With PBEsol, we obtain for the (014) surface of Ti4Ge3Si (P21/m) a work function φ of 4.39 eV.